Compound  Symmetry  Functional  Result
LaRhB  C2/m, No. 12  r²SCAN  average volume per atom 18.8 Å^3/atom
NbFe4Al7  P4/mmm  r²SCAN  G-modulus 96 GPa; Young's modulus 233 GPa